{"compound": "orthorhombic Hf2ZrPtAu2Al3(102) surface", "space_group": "Amm2", "system": "PtAl termination above Zr", "method": "r²SCAN", "work function [eV]": 4.4}